First-principles data

Q: What does r2SCAN+rVV10 shifted to the HSE06 gap give for Rb$_{2}$KEuCl$_{6}$ (rubidium potassium europium chloride) in R$\bar{3}$m, rhombohedral?
A: The calculated absorption onset relative to the band gap is 0.09 eV, the direct absorption onset at α = 10 μm⁻¹ is 4.43 eV, the direct contribution to the absorption coefficient at 589 nm is 0.00 per μm and the ideal solar cell efficiency for a 0.5 μm thick absorber with direct absorption only is 5.6 %.

Q: What does r2SCAN+rVV10 shifted to the HSE06 gap give for CeBr2Cl6 in C2/c?
A: The calculated absorption onset relative to the band gap is 0.41 eV, the direct absorption onset at α = 10 μm⁻¹ is 3.43 eV, the direct contribution to the absorption coefficient at 589 nm is 0.69 per μm and the ideal solar cell efficiency for a 0.5 μm thick absorber with direct absorption only is 19.3 %.

Q: What does r2SCAN+U shifted to the HSE06 gap give for CrMnAsO$_{6}$ in P4$_{2}$nm, tetragonal?
A: The calculated absorption onset relative to the band gap is 0.99 eV, the direct absorption onset at α = 10 μm⁻¹ is 3.59 eV, the direct contribution to the absorption coefficient at 589 nm is 0.00 per μm and the ideal solar cell efficiency for a 0.5 μm thick absorber with direct absorption only is 3.3 %.

Task: estimate the r2SCAN+rVV10 shifted to the HSE06 gap result for Zn$_{2}$KRbAsP in P3m1, trigonal.
Answer: calculated absorption onset relative to the band gap 0.06 eV, direct absorption onset at α = 10 μm⁻¹ 2.50 eV, direct contribution to the absorption coefficient at 589 nm 6.7 per μm and ideal solar cell efficiency for a 0.5 μm thick absorber with direct absorption only 29.8 %